First-principles data

Task: estimate the r2SCAN result for RbYSe2 (P63/mmc, No. 194).
Answer: r2SCAN gap without SOC 2.37 eV